Computed values

We ran DFT-PBEsol on P substituting for Ge (site 5 of 6) in Ge6C (C2/m) (1 in 24) and found that its electronic density of states near the Fermi level (within about 0.4 eV) is 0.111 states/eV per atom.

We ran PET-OMAD-S (machine-learned potential) on Nb₂Si₃C₅ (P3m1, trigonal) and found that its c44 is 43.23 GPa and its VRH Poisson's ratio is 0.322.

We ran r2SCAN+SOC on a neutral gallium-on-magnesium antisite in Ga₅Mg₆N (R3̄c, rhombohedral) (24 atoms/cell) and found that its electronic density of states near the Fermi level (within about 0.4 eV) is 0.270 states/eV per atom.

When bismuth incorporated on the silver sublattice in Ag₃SrSe₃ (R3̄, rhombohedral) (sublattice concentration 1/12) is calculated with DFT-r2SCAN, the substitution energy E_sub is -0.84 eV.

We ran PBEsol+SOC on the (110) surface plane of B1 neptunium monotelluride (t_film = 6.5 Å) and found that its electronic density of states near the Fermi level (within about 0.2 eV) is 3.603 states/eV per atom, its largest local magnetic moment (spin contribution) is 3.857 μB and its largest orbital moment magnitude on any atom is 4.028 μB.

We ran DFT-PBEsol on Pb₂Mg₂Cs₄AsP₃ (Fmm2, orthorhombic) and found that its E_form is -0.36 eV atom⁻¹.

We ran DFT-r2SCAN on lithium incorporated on the mercury sublattice (site 2 of 2) in SnHg₂SiAs₄ (I4̄, tetragonal) (sublattice concentration 1/8) and found that its lattice parameter a is 6.002 angstrom, its c is 11.49 angstrom, its average nearest-neighbor distance at the 4-coordinate dopant site is 2.521 angstrom and its change in average atomic volume is -1.441 %.

When an ultrathin sheet of Pt₃S₂Te₂Se₂ is calculated with DFT-PBEsol, the mixing energy relative to isostructural Pt₃S₂Se₄ and Pt₃S₂Te₄ sheets is 6.540 meV per atom.

When a neutral vacant yttrium site (site 2 of 2) in Y₃GeTe₂ (Immm, orthorhombic) (30 atoms/cell) is calculated with DFT-HSE06, the electronic density of states near the Fermi level (within about 0.4 eV) is 0.185 states/eV per atom.

We ran DFT-r2SCAN on fluorine incorporated on the oxygen sublattice (2-fold site) in Ru₂NaRb₃O₈ (P3̄m1, trigonal) (sublattice concentration 1/24) and found that its total spin moment ms of the cell is 11 μB and its largest local magnetic moment (spin contribution) is 1.103 μB.

When Al₂Ga₂Ba₂Se₇S (Cm, monoclinic) is calculated with DFT-r2SCAN, the atomic volume is 28.9 Å^3/atom.

We ran DFT-r2SCAN on the (101) surface plane of PdNb₂ (I4/mcm, tetragonal) (t_film = 9.9 Å) and found that its calculated energy gap is 0.00 eV.

We ran r2SCAN+SOC on Pb substituting for Sn in Y4SnBi2 (I-42d) (1 in 4) (remark: doubtful: it includes the strain energy of another functional's geometry) and found that its substitution energy E_sub is 0.27 eV.

We ran PET-OMat-S (machine-learned potential) on Au₂NiSb₆ (P3̄1m, trigonal) (remark: without LO-TO splitting) and found that its ω_max(Γ) is 192 cm⁻¹.

When NaBa4Ta3O12 (Im-3m) is calculated with DFT-HSE06, the lattice parameter a is 8.276 angstrom, the density ρ is 7.658 g/cm³, the average nearest-neighbour interatomic distance is 2.168 angstrom and the mean separation ⟨d⟩ between barium and its 12 closest neighbors is 2.929 angstrom.

We ran r2SCAN+rVV10 on the (110) surface plane of Ta₂Mn₂O₇ (C2/m, monoclinic) (t_film = 10.5 Å) (remark: not the ground state) and found that its largest local magnetic moment (spin contribution) is 4.318 μB.

When aluminum incorporated on the cobalt sublattice in Ni₂CoTi (P4/mmm, tetragonal) (sublattice concentration 1/8) is calculated with DFT-r2SCAN, the electronic density of states near the Fermi level (within about 0.4 eV) is 0.445 states/eV per atom, the spin polarisation in the vicinity of the Fermi level is -55.59 %, the total spin moment ms of the cell is 2.848 μB and the largest local magnetic moment (spin contribution) is 0.919 μB.

When dibismuth tritelluride (R3m, rhombohedral) is calculated with HSE06+D3, the lattice parameter a is 4.360 angstrom, the c is 31.95 angstrom, the density ρ is 7.585 g/cm³, the average nearest-neighbour interatomic distance is 3.083 angstrom and the average spacing between neighboring layers is 10.65 angstrom. In experiments on Bi2Te3 (hexagonal, R-3m), the density is 7.859 g/cm³ (298 K).

When neutral hydrogen at an interstitial site in Al₄Co₃Rh (P4/mmm, tetragonal) (32 atoms/cell) is calculated with vdW-DF-cx (remark: doubtful), the electronic density of states near the Fermi level (within about 0.4 eV) is 0.462 states/eV per atom and the total spin moment ms of the cell is 0.025 μB.

When AgScSrSSe₂ (Cmcm, orthorhombic) is calculated with DFT-r2SCAN, the bulk modulus is 57 GPa.

When the (010) surface plane of Hg₂Cd₂MgTe₅ (Imm2, orthorhombic) (t_film = 6.9 Å) is calculated with DFT-HSE06, the VBM depth below vacuum is 5.55 eV.

We ran r2SCAN+SOC on Cu₂Au₅ (C2/c, monoclinic) (remark: doubtful: it includes the strain energy of another functional's geometry) and found that its E_form is -0.02 eV atom⁻¹.

When InZnY₂ (P4/mmm, tetragonal) is calculated with DFT-r2SCAN, the electronic density of states near the Fermi level (within about 0.2 eV) is 0.643 states/eV per atom and the mean Fermi velocity ⟨vF⟩ is 3.809 10⁵ m/s.

When Al₃TiPt (P3m1, trigonal) is calculated with DFT (LDA), the electronic density of states near the Fermi level (within about 0.4 eV) is 0.635 states/eV per atom.